Calculated properties

According to ωB97X-D3(BJ), gaseous SiI (name: iodosilylidyne radical) has a silicon–iodine distance of 2.418 angstrom.

At the PBE0-D3(BJ) level, gaseous SiI3 shows a Si-I bond distance, center to ligand of 2.445 angstrom, an intrinsic atomic orbital partial charge on the central silicon of 0.29 e and a Q$_{Bader}$ of the central Si of 1.45 e.

At the ωB97X-D3(BJ) level, the first-order saddle point on the gas-phase potential energy surface for HfI$_{4}$ + cyclo[NHSiH$_{2}$NHSiH$_{2}$] → Hf(NHSiH$_{2}$NHSiH$_{2}$I)I$_{3}$ (singlet path; second reactant: a molecular model of a silazane ring of two Si; surface modeled: silicon nitride) shows a length of the developing silicon–iodine bond of 2.79 angstrom and a Mayer bond order between the bond-forming Si and I atoms of 0.53.

At the ωB97X-D3(BJ) level, the gas-phase proton-transfer reaction SiHCl$_{3}$ + HI → SiCl$_{3}$I + H$_{2}$ shows a Si–I internuclear separation for the new bond in the first-listed product of 2.39 angstrom, a Mayer bond order of the new Si-I bond in the first product of 1.24, a q$_{Hirshfeld}$(Si) in product 1 of 0.29 e, an interatomic distance for the second product's new H-H bond of 0.76 angstrom and a MBO of the newly formed H–H bond in the second product of 1.00.

According to ωB97X-D3(BJ), gaseous SiI2⁺ (doublet, cation of: diiodosilylene) has a central atom–ligand distance d(Si–I) of 2.325 angstrom and an angle subtended at Si by two I atoms of 123 °.

According to ωB97X-D3(BJ), the gas-phase ligand-exchange TS for TaI$_{5}$ + SiH$_{2}$Cl$_{2}$ → TaHI$_{4}$ + SiHCl$_{2}$I (S = 0 pathway) has a length of the developing silicon–iodine bond of 2.62 angstrom and a Mayer bond order between the bond-forming Si and I atoms of 0.73.

At the ωB97X-D3(BJ) level, the bimolecular gas-phase abstraction step H + SiH$_{2}$I$_{2}$ → SiH$_{2}$I + HI shows a r(Si–I) of the reacting bond in the first reactant of 2.41 angstrom, a Mayer bond order of the reacting Si-I bond in the first reactant of 1.18 and a Hirshfeld partial charge on the Si atom of the first reactant of 0.24 e.

At the ωB97X-D3(BJ) level, the gas-phase proton-transfer reaction SiH$_{3}$N(CH$_{3}$)$_{2}$ + HI → SiH$_{2}$IN(CH$_{3}$)$_{2}$ + H$_{2}$ shows a Si–I internuclear separation for the new bond in the first-listed product of 2.45 angstrom, a Mayer bond order of the new Si-I bond in the first product of 1.09, a q$_{Hirshfeld}$(Si) in product 1 of 0.32 e, an interatomic distance for the second product's new H-H bond of 0.76 angstrom and a MBO of the newly formed H–H bond in the second product of 1.00.

At the ωB97X-D3(BJ) level, gaseous SiI(NMe2)2⁻ (singlet, anion of: bis(dimethylamido)iodosilicon) shows a silicon–iodine distance of 2.910 angstrom, a central atom–ligand distance d(Si–N) of 1.770 angstrom, a smallest I–Si–N bond angle of 95 °, a maximum I-Si-N angle of 96 ° and an angle subtended at Si by two N atoms of 103 °.

According to PBE0-D3(BJ), gaseous SiI4 has a Si-I bond distance, center to ligand of 2.431 angstrom, an intrinsic atomic orbital partial charge on the central silicon of 0.43 e and a Q$_{Bader}$ of the central Si of 2.06 e.

According to ωB97X-D3(BJ), the gas-phase abstraction SiH2I2 + SiH3 → SiH2I + SiH3I has a r(Si–I) of the reacting bond in the first reactant of 2.41 angstrom, a Mayer bond order of the reacting Si-I bond in the first reactant of 1.18 and a Hirshfeld partial charge on the Si atom of the first reactant of 0.24 e.

At the ωB97X-D3(BJ) level, the exchange reaction SiH$_{2}$I$_{2}$(g) + Zn(C$_{2}$H$_{5}$)$_{2}$(g) → SiH$_{2}$ICH$_{2}$CH$_{3}$(g) + Zn(C$_{2}$H$_{5}$)I(g) shows a r(Si–I) of the reacting bond in the first reactant of 2.41 angstrom, a Mayer bond order of the reacting Si-I bond in the first reactant of 1.18, a Hirshfeld partial charge on the Si atom of the first reactant of 0.24 e, a second reactant's reacting Zn–C bond length of 1.96 angstrom, a Mayer bond order of the reacting Zn-C bond in the second reactant of 0.97 and a Hirshfeld atomic charge q(Zn) in the second reactant of 0.48 e.

At the ωB97X-D3(BJ) level, the entrance-channel complex of the gas-phase HfI$_{4}$ + Si(OCH$_{3}$)(OSiH$_{3}$)$_{3}$ → Hf(CH$_{3}$O)I$_{3}$ + SiI(OSiH$_{3}$)$_{3}$ reaction (singlet; second reactant: a molecular model of a methoxy group; surface modeled: silica) shows a d(Si–I) for the bond formed by the reaction of 3.76 angstrom and a MBO of the Si–I bond that forms in the reaction of 0.00.

According to ωB97X-D3(BJ), gaseous SiI(OMe)2⁺ (singlet, cation of: iododimethoxosilicon) has a silicon–iodine distance of 2.309 angstrom, a central atom–ligand distance d(Si–O) of 1.567 angstrom, a smallest I–Si–O bond angle of 119 °, a maximum I-Si-O angle of 123 ° and an angle subtended at Si by two O atoms of 118 °.

According to ωB97X-D3(BJ), the gas-phase protolysis SiHCl3 + HI → SiHCl2I + HCl has a Si–I internuclear separation for the new bond in the first-listed product of 2.40 angstrom, a Mayer bond order of the new Si-I bond in the first product of 1.21, a q$_{Hirshfeld}$(Si) in product 1 of 0.30 e, a length of the newly formed H–Cl bond in the second product of 1.28 angstrom and a MBO(H–Cl) for the new bond in the second product of 0.99.